First-principles data

Within PET-MAD-S 1.6 (machine-learned potential), Nb4Ru4CN3 in Pmm2 is found to have an energy per atom referenced to the I4mm atomic arrangement of -0.563 meV/atom.
ordered Ta1.75Nb0.25Au in I4mm was studied in r2SCAN, where its volume per atom equals 17.7 Å3/atom.